DFT results

At the HSE12s level, the (100) surface of Ba2Y2Bi2S [I4/mmm] (7.7 Å film) (remark: doubtful: it includes the strain energy of another functional's geometry) shows a surface formation energy of 0.56 J/m².

When InP (F-43m) is measured, the surface energy is 0.86 J/m² ((110) face, fracture surface energy). According to PET-MAD-S 1.6 (machine-learned potential), the (001) surface of InP [P42/mnm] (18.7 Å film) has a surface formation energy of 0.71 J/m².

At the r²SCAN level, BaPdO3 (110) [C2/m, no. 12] (9.7-Å-thick slab) shows a surface formation energy of 0.53 J/m².

According to HSE, the (110) surface of TiPdNiSn [F-43m] (11.0 Å film) (remark: doubtful: it includes the strain energy of another functional's geometry) has a surface formation energy of 1.55 J/m².

According to PET-OMAD-S (machine-learned potential), Ta3Nb3Pt2 (10-10) [R32, no. 155] (6.3-Å-thick slab) has a surface formation energy of 2.68 J/m².

According to PET-OMat-S (machine-learned potential), GeSe (100) [Imm2, no. 44] (11.3-Å-thick slab) has a surface formation energy of 0.31 J/m².

According to r²SCAN, InAl2As3 (110) [Cmc21, no. 36] (12.3-Å-thick slab) has a surface formation energy of 0.66 J/m².

At the HSE level, AgHS (110) [Ama2, no. 40] (4.3-Å-thick slab) shows a surface formation energy of 0.06 J/m².

According to HSE, the (11-20) surface of SrHOI [P63mc] (10.5 Å film) has a surface formation energy of 0.25 J/m².

At the HISS level, the (101) surface of Fe8Si [I4/mmm] (9.3 Å film) (remark: doubtful: it includes the strain energy of another functional's geometry) shows a surface formation energy of -0.48 J/m².

At the HSE level, HfTiMoCo (110) [F-43m, no. 216] (4.4-Å-thick slab) (remark: doubtful: it includes the strain energy of another functional's geometry) shows a surface formation energy of 2.38 J/m².

At the optPBE-vdW level, Ag2ZnIn2S5 (010) [Cm, no. 8] (6.0-Å-thick slab) (remark: doubtful: it includes the strain energy of another functional's geometry) shows a surface formation energy of 0.58 J/m².

According to SevenNet-l3i5 (machine-learned potential), the (010) surface of Zr2NiS4 [Cm] (7.3 Å film) has a surface formation energy of 0.74 J/m².

At the GGA-PBEsol level, the (100) surface of SrCaTi2O6 [I-42m] (10.8 Å film) shows a surface formation energy of 1.01 J/m².

At the HSE level, Mg2ZnSSe2 (100) [Cmc21, no. 36] (6.2-Å-thick slab) shows a surface formation energy of 0.52 J/m².

At the r²SCAN level, IrCo6Ni5 (001) [Immm, no. 71] (5.2-Å-thick slab) shows a surface formation energy of 2.48 J/m².